Simulation summary

| crystal | space group | system | functional | result |
|---|---|---|---|---|
| VMo5Ge2 | P-4m2 | - | DFT (LDA) | density of states within about 0.4 eV of the Fermi level 0.512 states/eV per atom |
| Sc3Rh2PdGa3 | P31m, No. 157 | neutral vacancy on the Ga sublattice (V_Ga), 27 atoms per supercell | hybrid DFT (HSE06) | density of states within about 0.4 eV of the Fermi level 0.510 states/eV per atom |
| AgZn4 | I4/mmm, No. 139 | neutral vacancy on the Ag sublattice (V_Ag), 25 atoms per supercell | r²SCAN+D3(BJ)-ATM | density of states within about 0.4 eV of the Fermi level 0.261 states/eV per atom |
| Ta2Ge | I4/mcm | neutral Ge vacancy, 24-atom cell | DFT-PBEsol | density of states within about 0.4 eV of the Fermi level 0.640 states/eV per atom |
| PtNiCuAl3 | P3m1 | - | DFT (r2SCAN) | density of states within about 0.4 eV of the Fermi level 0.258 states/eV per atom |
| Ti6CuAl5 | Cmmm, No. 65 | - | DFT-PBEsol | density of states within about 0.4 eV of the Fermi level 0.908 states/eV per atom |
| Hf2Cr3Mn | R-3m, No. 166 | Zr substituting for Hf (Zr_Hf), substituted fraction x = 1/8 | WC | density of states within about 0.4 eV of the Fermi level 0.852 states/eV per atom |
| Ag2AuVS4 | I-42m, No. 121 | neutral vanadium-on-Au antisite, 32 atoms per supercell | MS0 | density of states within about 0.4 eV of the Fermi level 0.239 states/eV per atom; spin polarisation near the Fermi level 48.00 %; net spin moment of the cell 4.066 μB; largest spin moment on one atom 1.937 μB |
| Ta2Mo5C3N4 | P-6m2 | - | hybrid DFT (HSE06) | density of states within about 0.4 eV of the Fermi level 0.314 states/eV per atom |
| Ti2W7 | P-3m1 | - | r²SCAN+SOC | density of states within about 0.4 eV of the Fermi level 0.685 states/eV per atom |
| V6PtNi | Pm-3, No. 200 | neutral Ni-on-vanadium antisite (Ni_V), 32 atoms per supercell | DFT-PBEsol | density of states within about 0.4 eV of the Fermi level 1.206 states/eV per atom |
| Ta2AlC MAX phase | P6_3/mmc, No. 194 | - | HISS | density of states within about 0.4 eV of the Fermi level 0.253 states/eV per atom |
| Zr17ZnO18 | R3 | - | DFT (r2SCAN) | density of states within about 0.4 eV of the Fermi level 0.245 states/eV per atom |
| Ta2Nb2TiC5 | R3m, No. 160 | neutral vacancy on the C sublattice (V_C) (next to 3 Nb and 3 Ti), 40 atoms per supercell | DFT (r2SCAN) | density of states within about 0.4 eV of the Fermi level 0.331 states/eV per atom |
| TiAl7 | Fm-3m, No. 225 | neutral Ti-on-Al antisite (Ti_Al) (next to 10 Al and 2 Ti), 32 atoms per supercell | HSEsol | density of states within about 0.4 eV of the Fermi level 0.463 states/eV per atom |
| Na2NbF6 | P4_2/mnm, No. 136 | - | OFR2 | density of states within about 0.4 eV of the Fermi level 0.898 states/eV per atom |